Task: estimate the DFT-r2SCAN result for magnesium oxide in Fm-3m (fully relaxed (001)[110] shear deformation) (remark: this method missed its lab check).
Answer: theoretical strength in shear τth (first local maximum of the Cauchy stress) 25.6 GPa and normalized ideal shear strength τ_max/G 0.161

Q: What does r²SCAN-D4//ωB97X-D3(BJ) give for the gas-phase dissociative electron attachment e⁻ + Si(iBu)F2 → SiF2⁻ + iBu (remark: not checked against measurements)?
A: The thermodynamic threshold energy at 0 K is 1.28 eV.

Task: estimate the harmonic transition-state theory on optB88-vdW//rev-vdW-DF2 result for the reaction SiH4* → SiH3* + H* on Co/Si-terminated CoSi(100) precovered with 20.5 Co per nm² (1.17 nm² cell) (remark: the same calculation in rev-vdW-DF2 missed its lab check on clean surfaces' barriers; the barrier may be too low, as DFT didn't follow the whole path).
Answer: log10 of the reactive sticking probability at 300 °C 0.0

Task: estimate the r²SCAN + T-matrix and Boltzmann transport result for substitutional Sn on the C site (SnC) in 4H-silicon carbide (polytype 4H, site C_h, q = +2, N_def = 1E20 cm^-3, carrier scattering excluded) (remark: this method missed its lab check on dopants that give free carriers; rough, as its electronic state depends on the k-points).
Answer: mean inverse phonon lifetime at 2 THz from the defect mass difference alone 1.3 ns⁻¹, mean inverse phonon lifetime at 3 THz from the defect mass difference alone 11 ns⁻¹, mean inverse phonon lifetime at 4 THz from the defect mass difference alone 78 ns⁻¹, mean inverse phonon lifetime at 6 THz from the defect mass difference alone 310 ns⁻¹, mean inverse phonon lifetime at 8 THz from the defect mass difference alone 79 ns⁻¹ and mean inverse phonon lifetime at 12 THz from the defect mass difference alone 76 ns⁻¹

Task: estimate the rev-vdW-DF2 result for an adsorbed iridium cluster of 4 atoms on clean AlN(10-10) (without surface reaction) (remark: the same calculation in r2SCAN+rVV10 missed its lab check; a larger cell may hold a lower, longer shape; the flat form isn't level).
Answer: energy of the heaped or upright form less the flat-lying form 0.54 eV

Task: estimate the DFT-HSE06 result for interstitial H atom in the vicinity of the a-HfO2/a-SiO2 interface (site in a-SiO2 at 2.3 Å from interface no. 2, bound to 1 O in the +1 state and to 1 Si in the -1 state) (remark: one site in one model; the H stays a proton, with its electrons on the stack's own atoms; this method missed its lab check).
Answer: isotropic part of the 29Si hyperfine tensor at the atom with the largest spin, charge state 0 -688.4 MHz

Task: estimate the ωB97M-V/SMD//B3LYP-D4 with 12 explicit outer waters result for [TaF2(OH)4]⁻(aq) (S = 0 state in an octahedral environment).
Answer: total IAO charge on the outer water molecules -0.20 e

Q: What does B2GP-PLYP-D3(BJ)//ωB97X-D3(BJ) give for gas-phase GaF(OH)2 fragmentation yielding GaF(OH) and OH (remark: not checked against measurements)?
A: The 0 K bond dissociation energy is 4.31 eV.

Task: estimate the DFT-r2SCAN result for an O atom (bonded to 1 In, 1 Ga and 1 Zn; 3.89 Å from the defect) at interstitial H (charge -1; as a hydroxyl; nearest metals Ga at 2.4 Å, Zn at 2.5 Å, Ga at 2.8 Å, Ga at 2.9 Å and In at 3.0 Å) in a-In–Ga–Zn–O with cation ratio In:Ga:Zn = 4:2:3 (remark: not checked against measurements; a learned potential made the glass; it may ionize in a larger cell; metals trap two of the electrons, and in HSE06 such forms are almost never as stable as charge +1; includes a lasting rearrangement of the glass; without the cell's charged background, about 0.2 eV higher per unit of positive charge; with the core hole its sign may differ).
Answer: initial-state chemical shift of the O 1s binding energy from its mean in the defect-free film -0.18 eV and initial-state chemical shift of the O 1s XPS binding energy from the same atom's defect-free value 0.06 eV

Q: What does rev-vdW-DF2 give for *PH2 → *PH + *H on the Ni/Si-terminated NiSi(111) facet (remark: the surface itself rearranges)?
A: The d(P–H) at the transition state for the bond being cleaved is 1.60 Å, the magnitude of the imaginary vibrational wavenumber at the saddle point, slab kept rigid is 165 cm⁻¹, the net Bader charge on the adsorbate in the activated complex is -0.55 e and the ZPE correction to the forward barrier is -0.09 eV.

Task: estimate the DFT-PBEsol result for chlorine at the Σ7 (321)[-111] symmetric tilt grain boundary in body-centered cubic molybdenum (1 solute atom per 0.93 nm²) (remark: only its sign in r2SCAN was checked against measurements).
Answer: Δ(2γ_int) per solute atom in the Rice-Wang model, solute in the as-cleaved position (negative = embrittling) -3.59 eV

Task: estimate the DFT-r2SCAN result for Si at the Mo(110)/TiN(001) coincidence interface (one impurity atom per 0.84 nm², near-coincidence match of 12:10 surface cells, in-plane rotation 26.2°, misfit accommodated by straining TiN -1.9% and -4.1%) (remark: not checked against measurements; an idealized interface, with no sites tried inside the TiN; the fracture surfaces are metastable).
Answer: surface segregation energy, substitutional solute in bulk Mo to the TiN fracture surface, negative if bound 1.46 eV